First-principles data

When MnGa7Rh8F48 (P-1) is calculated with r2SCAN0 (remark: the magnetic order is undecided), the maximum on-site magnetic moment is 3.30 Bohr magnetons and the volume magnetization μ_0M is 0.06 T.

When MnPtSb6 (No. 12) is calculated with r²SCAN, the maximum on-site magnetic moment is 3.41 Bohr magnetons, the volume magnetization μ_0M is 0.00 T, the magnitude of the spin polarisation P at the Fermi energy is 0.00 % and the energy gain of the FM state over the most stable alternative spin configuration is -121 meV per magnetic atom.

When TaNi15Sb4 (No. 123) is calculated with r²SCAN (remark: the magnetic order is undecided), the maximum on-site magnetic moment is 0.24 Bohr magnetons, the volume magnetization μ_0M is 0.11 T, the magnitude of the spin polarisation P at the Fermi energy is 6 % and the energy gain of the FM state over the most stable alternative spin configuration is 0.0 meV per magnetic atom.

When Pd5Au2Ga (No. 139) is calculated with r²SCAN (remark: the magnetic order is undecided), the maximum on-site magnetic moment is 0.13 Bohr magnetons, the volume magnetization μ_0M is 0.04 T, the magnitude of the spin polarisation P at the Fermi energy is 36 % and the energy gain of the FM state over the most stable alternative spin configuration is 1 meV per magnetic atom.

We ran r2SCAN+U on SrNi4O8 (No. 2) and found that its maximum on-site magnetic moment is 0.95 Bohr magnetons, its volume magnetization μ_0M is 0.00 T and its energy gain of the FM state over the most stable alternative spin configuration is -1.1 meV per magnetic atom.

When Ba3IrO5 (No. 71) is calculated with r²SCAN, the maximum on-site magnetic moment is 0.31 Bohr magnetons, the volume magnetization μ_0M is 0.00 T and the energy gain of the FM state over the most stable alternative spin configuration is -26 meV per magnetic atom.

When SrEu2Zn (No. 63) is calculated with r2SCAN+rVV10, the maximum on-site magnetic moment is 7.03 Bohr magnetons, the volume magnetization μ_0M is 1.28 T, the magnitude of the spin polarisation P at the Fermi energy is 66 % and the energy gain of the FM state over the most stable alternative spin configuration is 23 meV per magnetic atom.

We ran r2SCAN+rVV10 on Co2SbO6 (P-31m) and found that its maximum on-site magnetic moment is 0.30 Bohr magnetons, its volume magnetization μ_0M is 0.14 T, its magnitude of the spin polarisation P at the Fermi energy is 100 % and its energy gain of the FM state over the most stable alternative spin configuration is 10 meV per magnetic atom.

When Sc8In7HfF48 (No. 148) is calculated with r²SCAN (remark: the magnetic order is undecided), the maximum on-site magnetic moment is 0.21 Bohr magnetons and the volume magnetization μ_0M is 0.01 T.

When MgMnF5 (No. 15) is calculated with r2SCAN+rVV10 (remark: the magnetic order is undecided), the maximum on-site magnetic moment is 3.21 Bohr magnetons, the volume magnetization μ_0M is 0.00 T and the energy gain of the FM state over the most stable alternative spin configuration is -1 meV per magnetic atom.

We ran r²SCAN on Fe8Ir (R-3) and found that its maximum on-site magnetic moment is 2.86 Bohr magnetons, its volume magnetization μ_0M is 2.39 T, its magnitude of the spin polarisation P at the Fermi energy is 53 % and its energy gain of the FM state over the most stable alternative spin configuration is 252 meV per magnetic atom.

When BaBi3Fe3TiO12 (No. 1) is calculated with r²SCAN (remark: the magnetic order is undecided), the maximum on-site magnetic moment is 3.66 Bohr magnetons, the volume magnetization μ_0M is 0.22 T and the energy gain of the FM state over the most stable alternative spin configuration is -153 meV per magnetic atom.

When Ba15SrMn8I48 (No. 1) is calculated with r2SCAN+U+rVV10 (remark: the magnetic order is undecided), the maximum on-site magnetic moment is 4.61 Bohr magnetons, the volume magnetization μ_0M is 0.04 T and the energy gain of the FM state over the most stable alternative spin configuration is -1 meV per magnetic atom.

We ran r²SCAN on Ba3PbN (No. 194) and found that its maximum on-site magnetic moment is 0.42 Bohr magnetons, its volume magnetization μ_0M is 0.06 T, its magnitude of the spin polarisation P at the Fermi energy is 60 % and its energy gain of the FM state over the most stable alternative spin configuration is 9 meV per magnetic atom.

When CaVO2 (No. 166) is calculated with r2SCANh, the maximum on-site magnetic moment is 2.20 Bohr magnetons, the volume magnetization μ_0M is 0.00 T and the energy gain of the FM state over the most stable alternative spin configuration is -138 meV per magnetic atom.

When Sc5ZrCu4 (No. 123) is calculated with r²SCAN (remark: the magnetic order is undecided), the maximum on-site magnetic moment is 0.25 Bohr magnetons, the volume magnetization μ_0M is 0.00 T, the magnitude of the spin polarisation P at the Fermi energy is 0.00 % and the energy gain of the FM state over the most stable alternative spin configuration is -2 meV per magnetic atom.